formula  space group  case  functional  result
Y2ScAlN4  I-4m2  -  AM05  energy at which optical absorption first reaches 10 per micrometre 1.419 eV; 589 nm reflectivity 29.29 %; RI at 589 nm 3.154; optical extinction coefficient at a wavelength of 589 nm 0.766; RI at 193 nm 2.469; optical extinction coefficient at a wavelength of 193 nm 1.440
PbGeSi₄N₈  I4̄  -  BEEF-vdW  lowest optical phonon frequency at Γ (imaginary shown as negative) 115.5 cm⁻¹
PbSi₄O₉  P6̄c2  -  DFT-PBEsol  mh* (harmonic average over directions) 2.993 mₑ; isotropic shear modulus μ (Hill approximation) 53.26 GPa; polycrystalline Young's modulus (Hill) 142.2 GPa; elastic stiffness coefficient c11 220.7 GPa; elastic stiffness coefficient c12 79.58 GPa
Ti₆C₃S₂  C2/m  -1% biaxial strain in the (100) plane  DFT-r2SCAN  average volume per atom 13.0 Å³/atom